First-principles data

HSE06 run on missing As atom with added F near the Al2O3-on-In-terminated-InAs(001) interface, 2.0 Å into InAs from interface 1 (cation-terminated top (001) face of InAs, in contact with Al2O3) (remark: one site in one model) finished: net magnetic moment (spin only) in charge state 0 = 0.00 μ_B, shortest interatomic distance from the F atom to a bonded neighbour, In, charge state 0 = 2.073 Å, IAO-based partial atomic charge on F at total charge 0 = -0.57 e
r²SCAN+rVV10 on r²SCAN geometries run on rhodium interstitial in amorphous TiSi2O6, lowest-energy site per supercell, averaged over supercells (remark: not checked against measurements; a learned potential made the glass) finished: ε(+2/+3) − E_v = 0.86 eV, ε(+1/+2) − E_v = 1.40 eV, ε(0/+1) − E_v = 2.65 eV, ε(-1/0) − E_v = 3.25 eV